DFT results

Compound & System & Functional & Remark & Hole optical mass [m_e] & Intraband plasma frequency [eV] \\
\hline
Si (Fd-3m) with Be on 0.781% of the Si sites (3.9×10²⁰ cm⁻³) & periodic array of neutral dopants, at the undoped r2SCAN lattice, no spin-orbit coupling & TASK on r²SCAN geometries & the same calculation in HSE06 missed its lab check; the mass is rough, as the band is strongly mixed & 0.363 & 1.71 \\